Calculated properties

## Au5Ag (space group Cmmm)
r2SCAN results
energy of formation: 0.0 eV/atom